Simulation summary

Compound; Space group; Case; Functional; Remark; Surface energy [J/m²]
monoclinic Ba5 Bi2 O2; C2/m, #12; (010) facet, 11.1 Å film; HISS; doubtful: it includes the strain energy of another functional's geometry; 0.45
orthorhombic Pd3 V2; Cmcm, #63; (110) facet, 8.9 Å film; r²SCAN; doubtful: a missing or small moment may come from starting with too little spin, or none; 2.25
ZrNiAl-type ScRuSi; -; (10-10) facet, 5.9 Å film; r2SCAN+SOC; doubtful: it includes the strain energy of another functional's geometry; 2.34
hexagonal Cu3 Ge2 Sc3 Si1; P-62m, #189; (10-10) facet, 11.1 Å film; GGA-PBEsol; -; 1.86
hexagonal CrGe (chromium monogermanide); P6/mmm, #191; (10-10) facet, 14.3 Å film; HISS; doubtful: it includes the strain energy of another functional's geometry; 1.81
rhombohedral Al4 In1 P3 Sb2; R3m, #160; (11-20) facet, 8.2 Å film; SOGGA; doubtful: it includes the strain energy of another functional's geometry; 0.64
tetragonal Al3 Cu4 W1; P4/mmm, #123; (110) facet, 9.7 Å film; GGA-PBEsol; -; 1.61
rhombohedral C1 N1 Ta1 Ti1; R3m, #160; (11-20) facet, 6.1 Å film; r²SCAN; -; 3.17
rhombohedral Bi3 Mn2; R-3c, #167; (10-11) facet, 8.5 Å film; HSE12; doubtful: it includes the strain energy of another functional's geometry; 0.35
hexagonal P2 Ru1 Sc6; P-62m, #189; (10-10) facet, 12.4 Å film; MACE-MPA-0 (machine-learned potential); -; 1.04
tetragonal Si1 Ti1 Zr1; P4/nmm, #129; (100) facet, 9.4 Å film; DFT-LDA; doubtful: it includes the strain energy of another functional's geometry; 2.50
tetragonal Nb2 Ru1 Ta2; I4/mmm, #139; (110) facet, 6.8 Å film; GGA-PBEsol; -; 2.70
tetragonal dichromium boride; -; (100) facet, 10.2 Å film; r²SCAN; doubtful; 3.62
tetragonal Al2 Os1; I4/mmm, #139; (001) facet, 4.1 Å film; r²SCAN; -; 2.11
hexagonal C2 Mn1 Y1; P63/mmc, #194; (11-20) facet, 5.0 Å film; PET-OMat-S (machine-learned potential); doubtful: the cells may differ in a second way, such as a distortion that only some of them made, so their differences needn't come from the stated change; 1.49
cubic Mo1 Nb1 W2; Fm-3m, #225; (110) facet, 9.0 Å film; SOGGA; doubtful: it includes the strain energy of another functional's geometry; 3.39